First-principles data

We ran PBEsol on Bi2InGaO6 [P-3m1] (remark: doubtful: the gap is so narrow that the bands may be crossed or inverted) and found that its calculated band gap is 0.10 eV.